Computed values

a-Ga<sub>2</sub>O<sub>3</sub>, O atom (bonded to 3 Ga; 3.76 Å from the defect) at an O vacancy holding one H (charge -1; as H on metal; the missing O was bonded to 3 Ga; nearest metals Ga at 1.9 Å, Ga at 1.9 Å, Ga at 2.0 Å, Ga at 2.6 Å and Ga at 3.2 Å) by r2SCAN (remark: such values missed their lab check; a learned potential made the glass; metals trap two of the electrons) => ¹⁷O quadrupole coupling constant (C_Q) 4.53 MHz, η (EFG) 0.33
hydroxylated α-Al2O3(1-102), with 4.1 terminal OH and 4.1 bridging OH per nm², loss peak (mostly the O-H stretch of OH bonded to Al) in the infrared difference spectrum (after less before, reacting groups only, field normal to the surface, 20 cm-1 line width) of the step O-H* + HfCl4 → O-HfCl3* + HCl, 1.2 nm² cell by r²SCAN+rVV10 (remark: such values missed their lab check in r2SCAN+rVV10; the product may have lower forms) => band position (harmonic approximation) 3855 cm^-1
(101) surface of α-cristobalite SiO<sub>2</sub> with 4.9 Q³ silanols/nm², band of the skeletal bend at C bonded to O and Ru (mixed with the skeletal bend at Ru bonded to seven C and O; antisymmetric Ru-C stretch of C bonded to O and Ru; the 2nd highest in wavenumber of 3 such; one mode per cell) at the reacting site before the step O-Ru(C5H5)(CO)2* + H2O → O-Ru(OH)(CO)2* + CpH (earlier: RuCpEt(CO)2 binds at O-H and loses Et as C2H6), cell covering 1.6 square nanometres by PBEsol (remark: such values missed their lab check in r2SCAN+rVV10) => band position (harmonic approximation) 532 cm^-1
prereactive complex in the gas-phase abstraction reaction of Ta(CH<sub>3</sub>)<sub>3</sub>Cl<sub>2</sub> with GeH<sub>3</sub> forming Ta(CH<sub>3</sub>)<sub>3</sub>Cl and GeH<sub>3</sub>Cl, spin multiplicity 2 by PBE0-D3(BJ)//ωB97X-D3(BJ) (remark: not checked against measurements; strong spin-orbit coupling is left out) => ΔH_298 with respect to the isolated reactants -14.0 kJ mol⁻¹
interfacial N dangling bond backed by two Si and one Ga, with F added, in Si<sub>3</sub>N<sub>4</sub> on the polar faces of Al<sub>0.25</sub>Ga<sub>0.75</sub>N, Al<sub>0.25</sub>Ga<sub>0.75</sub>N(0001) metal face/a-Si<sub>3</sub>N<sub>4</sub> interface 1, 1.1 Å into the Si<sub>3</sub>N<sub>4</sub> by HISS (remark: one site in one model; a metastable level in HSE06; a lower structure may be missing; a nearby site is lower; a lower state of another sort isn't counted; the carrier is trapped on other atoms nearby; the same calculation in HSE06 missed its lab check) => (+1/0) charge transition level above the VBM of Al<sub>0.25</sub>Ga<sub>0.75</sub>N 1.25 eV
amorphous In-Ga-Zn-O (In:Ga:Zn = 5:1:6), Zn atom (bonded to 4 O; 2.45 Å from the defect) at an O vacancy holding two H (charge 0; as two H on metals; the missing O was bonded to 1 In and 2 Zn; nearest metals Zn at 1.9 Å, In at 2.1 Å, Zn at 2.1 Å, Zn at 2.8 Å and Zn at 3.0 Å) by LAK on r²SCAN geometries (remark: such values missed their lab check; a learned potential made the glass; includes a lasting rearrangement of the glass) => C_Q(⁶⁷Zn) 25.4 MHz
MgO, vacancy-Na pair (VMg–NaMg), charge 0, spin 3/2, about Cs symmetry, nucleus: Mg with 6 O at 2.00 to 2.22 Å, 4.7 Å from the atom with the most spin by DD-PBE0 on HSE06 geometries => e²qQ/h for ²⁵Mg 6.26 MHz, ∫(ρ↑ − ρ↓) dV over the atom's Voronoi cell 0.009 electrons
bare TiN(100), one impact of a neutral 50 eV Ar atom, incident along the normal, aimed at a point 0.1 Å from the highest atom, which is N, on a line that passes 0.10 Å from N at the top and 0.10 Å from Ti 2.2 Å below the top, slab at 0 K by r²SCAN molecular dynamics (remark: not checked against measurements; one trajectory, not a mean) => number of slab bonds that remain broken 0.00
monoclinic ZrO<sub>2</sub>, F-F pair (FO–FO), charge +1, spin 1/2, on the O site with 3 Zr at a mean 2.09 Å and the O site with 3 Zr at a mean 2.09 Å, about C1 symmetry, nucleus: Zr with 7 O at 2.05 to 2.25 Å, 3.34 Å from the atom with the most spin by PBEsol on HSE06 geometries => ∫(ρ↑ − ρ↓) dV over the atom's Voronoi cell 0.043 electrons
solid Zr(C9H15N2Si)4 (C9H15N2Si has SMILES Cc1cc[n-]c(=N[Si](C)(C)C)c1), crystal of discrete molecules packed in P-1, 4 f.u. in the primitive cell by r²SCAN-D4//rev-vdW-DF2 (remark: the same calculation in rev-vdW-DF2 missed its lab check on differences between like compounds) => vibrationless sublimation energy Δ<sub>sub</sub>E at 0 K 161.8 kJ mol⁻¹, enthalpy of sublimation at 298 K, estimated as the static sublimation energy minus 2RT 156.9 kJ mol⁻¹, D4 vdW part of the vibrationless sublimation energy 128.8 kJ mol⁻¹
amorphous Co65Mo35, melt-quenched, begun with parallel moments, atoms at rest by LDA + Kubo-Greenwood on PBEsol geometries (remark: the same calculation in PBEsol missed its lab check on glasses; a learned potential made the glass) => ρ<sub>0</sub>↑ with ↑ parallel to the starting moments 210 μΩ-cm, spin-channel residual resistivity, antiparallel to the starting moments 210 μΩ-cm
otherwise adsorbate-free GaP(001)-2×4 with cation–anion mixed dimers, reaction H2(g) + Cl* → H* + HCl(g) (exchange with a surface group; the molecule's H atom bonds to the surface group's Cl atom, and the rest of the molecule stays on the surface) at a surface Ga atom, one P neighbour carrying H, 2.36 nm² slab cell by r²SCAN+rVV10 (remark: not checked against measurements) => energy change on reactant adsorption (adsorbed minus separated) -0.04 eV, reaction energy with reactants and products at infinite separation 1.13 eV, relative energy of the adsorbed product state before desorption (separated reactants = 0) 0.82 eV, energy of desorption of the volatile reaction product 0.31 eV